First-principles data

Crystal & Symmetry & System & Theory & Remark & Result \\
\hline
Hg5SeTe4(010) surface & Cm & 9.1 Å film & HSE06 hybrid DFT & doubtful: the cells may differ in a second way, such as a distortion that only some of them made, so their differences needn't come from the stated change & ionization potential 5.41 eV \\
ZnS (zinc monosulfide) & Cm & Co substitutional on Zn (Co_Zn) (site 2 of 5), 1 in 15 & optB86b-vdW+SOC & - & total spin magnetic moment of the cell 2.958 μ_B; largest on-site spin moment 2.268 μ_B; maximum absolute local orbital moment 0.155 μ_B \\
Ga6FeY2 & - & thin (111)-oriented layer, about 15 Å thick (on the ordered crystal's own axes), with In for the outermost Ga & SOGGA & - & magnetic moment per atom 0.23 Bohr magnetons per atom \\
NiPtTi2Ge2 & Pm & neutral Pt vacancy (V_Pt) (site 2 of 4), 48-atom cell, from the pure elements & DFT-LDA & doubtful: it includes the strain energy of another functional's geometry & E_f 3.26 eV \\
CuPd2Mg & - & thin (110)-oriented layer, about 11 Å thick & vdW-DF & - & workfunction 4.13 eV \\
Sr2LuBiO6 & R-3 & Sn substituting for Bi, 1 in 4 & revTPSS & - & total spin magnetic moment of the cell 0.956 μ_B; largest on-site spin moment 0.087 μ_B \\
Zr5NbC5 & C2/m & Na substituting for Zr (site 1 of 3), 1 in 15 & r²SCAN+D3(BJ)-ATM & doubtful: it includes the strain energy of another functional's geometry & substitution energy E_sub 3.57 eV \\
SnPd8Sb2(100) surface & C2/m & 13.8 Å film & HSE06 hybrid DFT & - & average DOS within approximately ±0.2 eV of the Fermi level 0.315 states/eV per atom \\